Calculated properties

Compound, Space group, System, Functional, Remark, Result
Si2GeN4, P21/m, "C substituting for N (site 4 of 4), 1 in 16", DFT (LDA), doubtful, net spin magnetic moment per cell 0.499 μB; maximum local spin moment 0.173 μB
TiIrO4, Cmmm, -, DFT-r2SCAN, -, E_f -2.07 eV per atom
GaAs, -, "(110) film, about 8 Å thick", MS2, -, calculated minimum direct energy gap 1.611 eV
W2As2IBr, "Pm, no. 6", -, r2SCAN+D3(BJ), -, E_f 0.08 eV per atom
BaMg2PbSb, Pmm2, -, PW91, -, calculated energy gap 0.00 eV
(11-20) NiTeSe surface, "P3m1, no. 156", 9.2 Å film, DFT (LDA), -, density of electronic states g(E) within roughly 0.2 eV on either side of the Fermi level 0.526 states/eV per atom
As4Se3S3, -, sheet, DFT-PBEsol, -, calculated energy gap 1.62 eV
Si4Ge3C, "P3m1, no. 156", -, GFN1-xTB (tight binding), -, atomic volume 20.0 Å^3/atom
Sn2GeSe6, C2/m, "sheet, 1 layer", PBE+D3(BJ), -, cleavage energy E_cl 0.36 J m⁻²
Pd2Co3, -, "(001) film, about 8 Å thick ({210} on the underlying cubic axes), with Ag for the outermost Pd", WC, -, density of electronic states g(E) within roughly 0.2 eV on either side of the Fermi level 1.096 states/eV per atom; spin polarisation near the Fermi level -70.04 %; maximum local spin moment 1.840 μB
Al4RuOs, "C2/m, no. 12", "neutral missing Al atom (next to 9 Al, 3 Os and 2 Ru), 36-atom cell, from the pure elements", DFT-PBE, doubtful: it includes the strain energy of another functional's geometry, defect formation energy 2.77 eV
Cd4TeSe2S, "P-42m, no. 111", -, DFT-r2SCAN, -, atomic volume 29.5 Å^3/atom